When Pt14Te13 (R3, rhombohedral) is calculated with r2SCAN+rVV10, the net spin moment is 0.00 μB/atom.
We ran r2SCAN+U+rVV10 on CuGa2Si4O12 (C2, monoclinic) and found that its energy barrier for interlayer sliding is 3.74 meV/Å^2 and its interlayer slip barrier (harder-to-shear interface if there are two) is 3.74 meV/Å^2.
We ran r2SCAN+U on Sr2FeTiO6 (P4/mmm, tetragonal) (remark: the magnetic order is undecided) and found that its maximum local magnetic moment is 3.59 μ_B, its μ_0M_s is 0.40 T, its magnitude of the spin polarization at the Fermi level is 100 % and its energy of the lowest non-ferromagnetic order relative to the ferromagnetic state is 0.0 meV per magnetic atom.
We ran r2SCAN+rVV10 on SrPd4Sn12 (Im-3) and found that its enthalpy of formation is -0.35 eV per atom.
When AgInZrF8(110) surface (P-1, triclinic) is calculated with r2SCAN meta-GGA, the surface energy σ is 0.45 J/m2.
We ran PET-MAD, on structures that it relaxed and DFT didn't on Ti2CSb(0001) surface (R-3m, rhombohedral) (remark: on (0001), next to Sb and Ti) and found that its E_ads(dissociated H2, adjacent fragments, MLIP//MLIP) is -1.02 eV.
When AlTi2O5 (Cmcm, orthorhombic) is calculated with r2SCAN meta-GGA, the volume is 10.8 Å^3/atom.
When Ta2WCo3Ga2As(310) surface (C222, orthorhombic) (without spin polarization) is calculated with r2SCAN meta-GGA (remark: may be polar), the surface energy σ is 2.73 J/m2.
When the (10-10) surface of Ti3V2Si3 (P63/mcm) is calculated with r2SCAN meta-GGA, the surface energy σ is 2.53 J/m2.
When MgZnAs2 (Pca21) is calculated with r2SCAN meta-GGA, the mass density is 4.80 g cm⁻³, the E_compound − E_competing phases is 84 meV atom⁻¹ and the energy of cohesion is 2.61 eV per atom.
When IrTaO4 (I41md, tetragonal) is calculated with HSE06 hybrid DFT, the calculated band-gap energy is 2.51 eV.
We ran HSE06 hybrid DFT on CaB6 (calcium hexaboride) (Pm-3m, cubic) and found that its calculated smallest direct band-gap energy E_g,dir is 0.33 eV. Experimentally, CaB6 (Pm-3m) has a band gap of 1.0 eV (at X point, approximate, ARPES).
We ran r2SCAN+U on NiGe7V8O32 (Fmm2, orthorhombic) and found that its compression modulus is 233 GPa.
We ran HSE06 hybrid DFT on AlPoI (P21/c, monoclinic) and found that its calculated band-gap energy is 2.89 eV.
When Mn4Ni7Ge6 (Im-3m, cubic) is calculated with r2SCAN meta-GGA (remark: the magnetic order is undecided), the net spin moment is 0.00 μB/atom.
We ran r2SCAN+rVV10 on Dy6PtCl10 (P-1, triclinic) and found that its volume is 27.1 Å^3/atom.
When La2Ir2O (Fd-3m, cubic) is calculated with r2SCAN meta-GGA, the shear modulus G is 63 GPa and the elastic modulus is 167 GPa.
When W in dilute solid solution in Ti16WRu15 (Fm-3m, cubic) is calculated with r2SCAN meta-GGA, the dopant solution energy is 0.06 eV, the dissolution energy per dopant atom at saturation is 0.14 eV, the impurity relaxation volume Ω_rel is 2.7 Å3 and the dopant–vacancy binding energy is -0.33 eV.
We ran r2SCAN+rVV10 on BaTa24Re10Ge4 (P4/mmm) and found that its volume is 17.9 Å^3/atom.
We ran r2SCAN meta-GGA on La3Ta3N8 (P4/mmm, tetragonal) and found that its net spin moment is 0.00 μB/atom.
When Ca2Pt (Pnma, orthorhombic) is calculated with r2SCAN meta-GGA, the net spin moment is 0.00 μB/atom.
When Rh2PtGeBi2 (P63/mmc, hexagonal) is calculated with r2SCAN+rVV10, the enthalpy of formation is -0.21 eV per atom.
When K2Na4Ca18O21 (P-3m1, trigonal) is calculated with r2SCAN+rVV10, the net spin moment is 0.00 μB/atom.
We ran r2SCAN meta-GGA on Pb3BiIr4O14 (Pmma, orthorhombic) and found that its shear modulus G is 98 GPa and its elastic modulus is 249 GPa.